Simulation summary

Formula; Symmetry; Method; Ratio of absorption cross-section to particle volume for a small sphere suspended in water at wavelengths of 400 to 700 nm [μm²/μm³]; Ratio of absorption cross-section to particle volume for a small sphere suspended in water at wavelengths of 700 to 1350 nm [μm²/μm³]
SrPdAgSn2; I-4m2, No. 119; r²SCAN; 24; 8.9
Ta4Au2CN; P-3m1; r²SCAN; 12; 5.2
Sc4Rh3Ga; P4/mmm; r²SCAN; 20; 5.6
BaCaPd; P21/m, No. 11; r²SCAN; 34; 6.6
Sc2SiSe; P4/mmm, No. 123; r²SCAN; 16; 8.3
LaPdP; P63/mmc, No. 194; r²SCAN; 12; 1.8
La2Al7; P-3m1; r²SCAN; 11; 3.6
LaIrIn4Ga; P4/mmm, No. 123; r²SCAN; 17; 4.9
ordered Hg0.75Cd0.25Te; P-43m, No. 215; r²SCAN+rVV10; 12; 2.1
BaLa3Te4; Cmmm, No. 65; r²SCAN+rVV10; 12; 26
Ti2WC3; C2/m, No. 12; r²SCAN; 12; 8.9
Ti5SiSb3; P63/mcm, No. 193; r²SCAN; 15; 5.4
Ba5In5Si; P-6m2; r²SCAN; 17; 4.5
PmTbIn2Te4; P2/m; r²SCAN+rVV10; 4.5; 0.40
La2Rh5Sb2; P4/mmm, No. 123; r²SCAN; 19; 5.1
Pd8PtSb2; C2/m, No. 12; r²SCAN; 17; 4.5